Computed values

Within DFT-PBEsol, hexagonal Ba₂PdCuP₂ (P-6m2) is found to have a resistivity times mean free path, ρλ (in the basal plane) of 20.63 10⁻¹⁶ Ω m², a resistivity times mean free path, ρλ (along c) of 5510 10⁻¹⁶ Ω m², a Poisson's ratio (Hill average) of 0.281, a longitudinal speed of sound in a polycrystal of 4.434 km/s, a transverse speed of sound in a polycrystal of 2.449 km/s and an elastic Debye temperature of 285.6 K.